Calculated properties

We ran r²SCAN on oxygen vacancy with incorporated fluorine near the interface between amorphous Al2O3 and the amorphous In3GaZn2O8 beneath it (2.2 Å from interface 1 on the amorphous Al2O3 side) (remark: one site in one model; a nearby site is lower; a lower state of another sort isn't counted; a lower structure may be missing; not checked against measurements) and found that its binding energy of F relative to interstitial F at 4.8 Å into the amorphous Al2O3, positive for bound, EF at the a-In3GaZn2O8 VBM is 2.16 eV, its Eb(F) referenced to F interstitial 4.8 Å inside a-Al2O3, bound > 0, EF = midgap of a-In3GaZn2O8 is 2.16 eV and its energy to release F to an interstitial site 4.8 Å into amorphous Al2O3, Fermi level at the CBM of amorphous In3GaZn2O8 is 2.16 eV.